Simulation summary

Within r2SCAN meta-GGA, pyrite-type osmium ditelluride (nonmagnetic calculation) is found to have a density ρ of 11.07 g/cm^3, a cohesive energy (E_coh) of 4.35 eV atom⁻¹ and an electronic DOS g(E_F) of 0.02 per eV per atom.
orthorhombic NiFe3Ba2As4 (Ibam) was studied in r2SCAN meta-GGA, where its density ρ equals 6.33 g/cm^3, its decomposition energy (negative if stable) equals 5 meV per atom, its cohesive energy (E_coh) equals 4.11 eV atom⁻¹ and its electronic DOS g(E_F) equals 0.29 per eV per atom.
Ta3Co2SiB2 (Cmcm) was studied in DFT (PBE), where its density ρ equals 12.29 g/cm^3, its cohesive energy (E_coh) equals 7.07 eV atom⁻¹ and its electronic DOS g(E_F) equals 0.68 per eV per atom.
orthorhombic SnNi2La5 (Cmcm) was studied in r2SCAN meta-GGA, where its density ρ equals 6.62 g/cm^3, its decomposition energy (negative if stable) equals 92 meV per atom, its cohesive energy (E_coh) equals 4.38 eV atom⁻¹ and its electronic DOS g(E_F) equals 0.89 per eV per atom.
tetragonal ZnFeMn2 (P4/nmm) was studied in r2SCAN meta-GGA, where its density ρ equals 7.05 g/cm^3, its cohesive energy (E_coh) equals 3.14 eV atom⁻¹ and its electronic DOS g(E_F) equals 0.47 per eV per atom.
Within r2SCAN meta-GGA, orthorhombic IrZrP (Pnma) is found to have a density ρ of 11.32 g/cm^3, a cohesive energy (E_coh) of 6.66 eV atom⁻¹ and an electronic DOS g(E_F) of 0.13 per eV per atom.
U4Si2C3 (P4/mmm) was studied in DFT (PBE), where its density ρ equals 11.90 g/cm^3, its decomposition energy (negative if stable) equals 42 meV per atom, its cohesive energy (E_coh) equals 6.61 eV atom⁻¹ and its electronic DOS g(E_F) equals 1.43 per eV per atom.
Within r2SCAN meta-GGA, tetragonal BiIn5Au (I4mm) is found to have a density ρ of 8.53 g/cm^3, a decomposition energy (negative if stable) of 66 meV per atom, a cohesive energy (E_coh) of 2.62 eV atom⁻¹ and an electronic DOS g(E_F) of 0.45 per eV per atom.
tetragonal cesium periodate (I4_1/a) was studied in r2SCAN meta-GGA, where its density ρ equals 4.13 g/cm^3, its decomposition energy (negative if stable) equals 104 meV per atom and its cohesive energy (E_coh) equals 2.97 eV atom⁻¹. In experiments on CsIO4 (Pnma), the density is 4.26 g/cm³.
Within r2SCAN meta-GGA, cubic CoRe3Hf4 (Im-3m) is found to have a density ρ of 16.22 g/cm^3, a decomposition energy (negative if stable) of 46 meV per atom, a cohesive energy (E_coh) of 6.95 eV atom⁻¹ and an electronic DOS g(E_F) of 0.68 per eV per atom.
rhombohedral MgPSe3 (R-3) was studied in r2SCAN+rVV10, where its density ρ equals 4.06 g/cm^3, its decomposition energy (negative if stable) equals -94 meV per atom and its cohesive energy (E_coh) equals 3.42 eV atom⁻¹.
KLaGeSe4 (P21) was studied in DFT (PBE), where its density ρ equals 4.17 g/cm^3, its decomposition energy (negative if stable) equals 7 meV per atom and its cohesive energy (E_coh) equals 3.95 eV atom⁻¹.
orthorhombic CrScF5 (Pmma) was studied in r2SCAN+U+rVV10, where its density ρ equals 3.34 g/cm^3 and its decomposition energy (negative if stable) equals 39 meV per atom.
monoclinic sodium tetrahydroxyborate (C2) was studied in r2SCAN+rVV10, where its density ρ equals 2.22 g/cm^3, its decomposition energy (negative if stable) equals 34 meV per atom and its cohesive energy (E_coh) equals 4.44 eV atom⁻¹. Measurements on NaH4BO4 (triclinic, P-1) find a density of 1.91 g/cm³.
Within r2SCAN+rVV10, tetragonal ReTl2Br6 (I4/m) is found to have a density ρ of 6.64 g/cm^3, a decomposition energy (negative if stable) of -81 meV per atom and a cohesive energy (E_coh) of 3.13 eV atom⁻¹.
Within r2SCAN meta-GGA, orthorhombic CdCa2P2 (Cmc2_1) is found to have a density ρ of 3.56 g/cm^3, a decomposition energy (negative if stable) of -49 meV per atom and a cohesive energy (E_coh) of 3.49 eV atom⁻¹.